Simulation summary

SiMe3(NHSiMe3) adsorbed on bare NiSi(010), in the setting Pnma, whose b is the shortest axis (coverage 0.44 per nm², reacted: split into SiC3H9 (on Si) and SiC3H10N (on Si), 1 Si-N bond opened) was studied in rev-vdW-DF2 (remark: not checked against measurements; the thin slab distorts; the surface is metastable, as it has a lower form; other products may be lower), where its reactive adsorption energy from the gas (negative if exothermic) equals -1.80 eV.
Within RPBE-D3//r²SCAN+rVV10, Si2H6 adsorbed on Si(100)-(2×1), with one OH and one H on each dimer, and every OH on the same side of the row (coverage 0.85 per nm², reacted: split into SiH3 (on Si) and SiOH4 (with OH from the surface, unbound), 1 Si-Si bond opened) (remark: not checked against measurements; other products may be lower) is found to have a reactive adsorption energy from the gas (negative if exothermic) of -0.73 eV.
Ta(NtBu)(NEt2)3 adsorbed on hydroxylated monoclinic HfO2(-111), with 2.3 terminal OH and 2.3 bridging OH per nm² (coverage 0.57 per nm², reacted: TaC16H40N4 (with H from the surface, on O)) was studied in RPBE-D3//r²SCAN+rVV10 (remark: not checked against measurements; other products may be lower), where its reactive adsorption energy from the gas (negative if exothermic) equals -1.73 eV.
SiCl2 adsorbed on amorphous SiO2 with 4.1 OH per nm² (coverage 0.69 per nm², reacted: its Si on 1 O and 1 Si, inserted into a surface bond, and in the surface 1 Si-O bond opened) was studied in r²SCAN+rVV10 (remark: this method missed its lab check; one small patch, and a learned potential made the glass; the surface is metastable, as it has a lower form; other products may be lower), where its reactive adsorption energy from the gas (negative if exothermic) equals -2.11 eV.
H2 on θ = 0.5 ML O (threefold hollows, 2×1) on W(110) (coverage 0.88 per nm², reacted: split into 2 × H (on W), 1 H-H bond opened) was studied in rev-vdW-DF2 (remark: not checked against measurements; other products may be lower), where its reactive adsorption energy from the gas (negative if exothermic) equals -0.90 eV.
adsorbed HCOOH on hydroxylated hexagonal-phase La2O3(0001) with a hydroxyl density of 10.0 OH nm⁻² (coverage 0.83 per nm², reacted: split into CHO2 (on La) and H (on O), 1 O-H bond opened) was studied in RPBE-D3//r²SCAN+rVV10 (remark: not checked against measurements; one of several forms of this termination; the surface is metastable, as it has a lower form; other products may be lower), where its reactive adsorption energy from the gas (negative if exothermic) equals -1.64 eV.
Within rev-vdW-DF2//r²SCAN+rVV10, AlCl3 on the hydroxylated (111) surface of cubic bixbyite In2O3, 3.4 bridging OH nm⁻² (coverage 0.56 per nm², reacted: split into AlCl2 (on O) and Cl (on In), 1 Al-Cl bond opened) (remark: not checked against measurements; counts from the monomer, though the vapour can be largely dimers; other products may be lower) is found to have a reactive adsorption energy from the gas (negative if exothermic) of -3.26 eV.
MoO2Cl2 adsorbed on fluorinated bixbyite Y2O3(111), with 3.1 bridging F per nm² (coverage 0.52 per nm², reacted: split into MoO2Cl (on O and Y) and Cl (on Y), 1 Mo-Cl bond opened) was studied in ωB97M-V//r²SCAN+rVV10 (remark: not checked against measurements; other products may be lower), where its reactive adsorption energy from the gas (negative if exothermic) equals -2.96 eV.
Within rev-vdW-DF2//r²SCAN+rVV10, AlMe3 adsorbed on GaN(0001), with three F for every four top Ga atoms (coverage 0.95 per nm², reacted: split into AlC2H6 (on F and Ga) and CH3 (on Ga), 1 Al-C bond opened) (remark: not checked against measurements; the slab has an unscreened polarization field; counts from the monomer, though the vapour can be largely dimers; other products may be lower) is found to have a reactive adsorption energy from the gas (negative if exothermic) of -4.21 eV.
O2 adsorbed on bare β-Mo2N(001) (coverage 0.69 per nm², reacted: split into 2 × O (on Mo), 1 O-O bond opened) was studied in rev-vdW-DF2 (remark: the same calculation in r2SCAN+rVV10 missed its lab check; the surface is metastable, as it has a lower form; other products may be lower), where its reactive adsorption energy from the gas (negative if exothermic) equals -6.53 eV.
Si2H6 adsorbed on hydroxylated wurtzite ZnO(10-10), with 3.0 terminal OH, 3.0 bridging OH and 3.0 H2O per nm² (coverage 0.75 per nm², reacted: split into SiH3 (on O) and SiOH4 (with OH from the surface, unbound), 1 Si-Si bond opened) was studied in rev-vdW-DF2//r²SCAN+rVV10 (remark: not checked against measurements; electrons probably enter the slab's conduction band, so it's sensitive to the cell and method; other products may be lower), where its reactive adsorption energy from the gas (negative if exothermic) equals -0.37 eV.
ClF3 adsorbed on bare NiAl(110) (coverage 1.08 per nm², reacted: split into Cl (on Al and Ni) and 3 × F (on Al), 3 Cl-F bonds opened) was studied in rev-vdW-DF2 (remark: the same calculation in r2SCAN+rVV10 missed its lab check), where its reactive adsorption energy from the gas (negative if exothermic) equals -10.86 eV.
SiCl4 adsorbed on bare tetragonal SrTiO3(001), TiO2-ended (coverage 0.83 per nm², reacted: split into SiCl2 (on O and Ti) and 2 × Cl (on Ti), 2 Si-Cl bonds opened) was studied in r²SCAN+rVV10 (remark: not checked against measurements; the real surface's reconstruction is left out; other products may be lower), where its reactive adsorption energy from the gas (negative if exothermic) equals -3.35 eV.
Within r²SCAN+rVV10, O3 on TiN(111) capped by 1 ML O in the N lattice sites of the next layer (coverage 1.08 per nm², reacted: split into O (on Ti) and O2 (on Ti), 1 O-O bond opened) (remark: not checked against measurements; an idealized termination; other products may be lower) is found to have a reactive adsorption energy from the gas (negative if exothermic) of -6.03 eV.
Within rev-vdW-DF2, BCl3 on the bare molybdenum (110) surface (coverage 0.89 per nm², reacted: split into BCl (on Mo) and 2 × Cl (on Mo), 2 B-Cl bonds opened) (remark: the same calculation in r2SCAN+rVV10 missed its lab check; other products may be lower) is found to have a reactive adsorption energy from the gas (negative if exothermic) of -4.41 eV.
Within vdW-DF2, Ru(EtCp)2 adsorbed on bare RuAl(110) (coverage 1.00 per nm², reacted: split into RuC14H17 (on Al and Ru) and H (on Ru), 2 Ru-C and 1 C-H bonds opened) (remark: the same calculation in r2SCAN+rVV10 missed its lab check; other products may be lower) is found to have a reactive adsorption energy from the gas (negative if exothermic) of 0.11 eV.
PCl3 on the bare cobalt (0001) surface (coverage 1.19 per nm², reacted: split into P (on Co) and 3 × Cl (on Co), 3 P-Cl bonds opened) was studied in vdW-DF2 (remark: the same calculation in r2SCAN+rVV10 missed its lab check; other products may be lower), where its reactive adsorption energy from the gas (negative if exothermic) equals -4.01 eV.
GaMe3 adsorbed on fluorinated β-Ga2O3(010), with 2.9 terminal F and 8.7 bridging F per nm² (coverage 0.73 per nm², reacted: split into GaC2H6 (on F) and CH3 (on Ga), 1 Ga-C bond opened) was studied in HSE06-D3//r²SCAN+rVV10 (remark: not checked against measurements; the surface is metastable, as it has a lower form; other products may be lower), where its reactive adsorption energy from the gas (negative if exothermic) equals -2.73 eV.
ZnEt2 adsorbed on Ge(100)-(2×1), with one H on each dimer atom (coverage 0.78 per nm², reacted: split into ZnC2H5 (on Ge) and C2H5 (on Ge), 1 Zn-C bond opened) was studied in r²SCAN+rVV10 (remark: not checked against measurements; other products may be lower), where its reactive adsorption energy from the gas (negative if exothermic) equals -0.81 eV.
CF3COOH adsorbate on a bare α-Al2O3(0001) slab (coverage 0.73 per nm², reacted: split into C2O2F3 (on Al) and H (on O), 1 O-H bond opened) was studied in rev-vdW-DF2//r²SCAN+rVV10 (remark: not checked against measurements; other products may be lower), where its reactive adsorption energy from the gas (negative if exothermic) equals -2.33 eV.
HBr on an initially clean (100) surface of Si0.5Ge0.5 with tilted (buckled) dimers in a p(2×2) arrangement (coverage 0.82 per nm², reacted: split into Br (on Si) and H (on Ge), 1 Br-H bond opened) was studied in r²SCAN+rVV10 (remark: this method missed its lab check; one random arrangement of the alloy; other products may be lower), where its reactive adsorption energy from the gas (negative if exothermic) equals -2.52 eV.
HI on the bare iridium (111) surface (coverage 0.98 per nm², reacted: split into I (on Ir) and H (on Ir), 1 I-H bond opened) was studied in RPBE (remark: the same calculation in r2SCAN+rVV10 missed its lab check; other products may be lower), where its reactive adsorption energy from the gas (negative if exothermic) equals -1.66 eV.
Within RPBE-D3//r²SCAN+rVV10, hexafluoroacetylacetone (enol) adsorbed on bare monoclinic ZrO2(-111) (coverage 0.75 per nm², reacted: split into C5HO2F6 (on Zr) and H (on O), 1 O-H bond opened) (remark: not checked against measurements; other products may be lower) is found to have a reactive adsorption energy from the gas (negative if exothermic) of -1.95 eV.
Within rev-vdW-DF2, Si(nPr)Cl3 adsorbed on bare θ-TaN(0001), ending in Ta (coverage 1.12 per nm², reacted: split into SiC3H7 (on Ta) and 3 × Cl (on Ta), 3 Si-Cl bonds opened) (remark: the same calculation in r2SCAN+rVV10 missed its lab check; the surface is metastable, as it has a lower form; other products may be lower) is found to have a reactive adsorption energy from the gas (negative if exothermic) of -6.87 eV.
atomic O adsorbed on β-Si3N4(0001) with 6.0 Si-H and 6.0 NH per nm² (coverage 0.67 per nm², reacted: OH (with H from the surface, on Si)) was studied in HSE06-D3//r²SCAN+rVV10 (remark: not checked against measurements; other products may be lower), where its reactive adsorption energy from the gas (negative if exothermic) equals -6.40 eV.
Within vdW-DF2, SiMeCl3 adsorbed on Ru(0001), with a quarter layer of O in hcp hollows (2×2) (coverage 0.99 per nm², reacted: split into SiCH3Cl (on O and Ru) and 2 × Cl (on Ru), 2 Si-Cl bonds opened) (remark: not checked against measurements; other products may be lower) is found to have a reactive adsorption energy from the gas (negative if exothermic) of -1.40 eV.